First-principles data

[HSE06-D3(BJ)//r2SCAN+rVV10] methylated amorphous SiO2 (a model of SiOCH), with 2.8 Si-CH3 and 1.4 OH per nm², reaction O-H* + Ru(EtCp)(NC4H4) → O-Ru(NC4H4)* + EtCpH (Ru(EtCp)(NC4H4) = (ethylcyclopentadienyl)(pyrrolyl)ruthenium), 1.45 nm² cell (remark: r2SCAN+rVV10 missed its lab check on barriers; a lower path may exist; one patch of a glass that a learned potential made; the slab may have a lower form): activation barrier (from the adsorbed state) = 2.62 eV, transition-state energy (relative to the separated reactants) = 1.43 eV
[HSE06-D3(BJ)//r2SCAN+rVV10] Si(001)-(2×1)-H surface with SB steps (unrebonded), reaction BCl3(g) + H* → BCl2* + HCl(g) (exchange with a surface group; the two bonds swap partners) at a surface Si atom at a step's edge, 4.73 nm² cell (remark: not checked against measurements): activation barrier (from the adsorbed state) = 1.95 eV, transition-state energy (relative to the separated reactants) = 1.56 eV, reverse barrier (from the adsorbed products) = 1.32 eV, overall barrier (largest rise from any state to a later one, desorption included) = 1.95 eV